Computed values

compound; space group; system; functional; remark; γ_surf [J m⁻²]
hexagonal CeAgGe; P63mc; (11-20) surface plane, film thickness 4.5 Å; MACE-MPA-0 (machine-learned potential); -; 1.0
trigonal BaGaGeH; P3m1; (11-20) surface plane, film thickness 6.5 Å; LDA; doubtful: it includes the strain energy of another functional's geometry; 0.9
IrCo3Ni2; P3m1; (11-20) surface, 5.1 Å film; r2SCAN; doubtful: it includes the strain energy of another functional's geometry; 2.5
orthorhombic Au4Al; Cmmm; (010) surface plane, film thickness 14.6 Å; r2SCAN; -; 1.0
orthorhombic TaPt2; Immm; (010) surface plane, film thickness 9.8 Å; r2SCAN; -; 3.1
monoclinic RbKN4; C2/m; (010) surface plane, film thickness 8.9 Å; r2SCAN+SOC; doubtful: it includes the strain energy of another functional's geometry; 0.3
rhombohedral CdCN2; R-3m; (10-10) surface plane, film thickness 6.1 Å; LDA; -; 0.9
orthorhombic LaIrZn; Pnma; (010) surface plane, film thickness 8.3 Å; HSE06; doubtful: it includes the strain energy of another functional's geometry; 1.1
orthorhombic SrMgH4; Cmc21; (010) surface plane, film thickness 19.9 Å; PBEsol+D3(BJ); doubtful: it includes the strain energy of another functional's geometry; 0.6
NbPd2; I4/mmm; (110) surface, 4.7 Å film; HSE06; doubtful: it includes the strain energy of another functional's geometry; 1.8
trigonal BaScIrO6; P312; (11-20) surface plane, film thickness 10.6 Å; HSE06; doubtful: it includes the strain energy of another functional's geometry; 0.3
SrMg4Ag2; P42/mnm; (001) surface, 9.1 Å film; r2SCAN; -; 0.8
orthorhombic V3W3Cr2; Immm; (010) surface plane, film thickness 8.5 Å; HSE06; doubtful: it includes the strain energy of another functional's geometry; 3.4
Ir2NiO6; P42/mnm; (101) surface, 8.0 Å film; PET-OMat-S (machine-learned potential); -; 1.8
monoclinic Ga2Al3N5; C2/m; (001) surface plane, film thickness 9.2 Å; r2SCAN+D3(BJ)-ATM; -; 2.4
MgPd2Ga; Fm-3m; (110) surface, 4.4 Å film; LDA; doubtful: it includes the strain energy of another functional's geometry; 1.3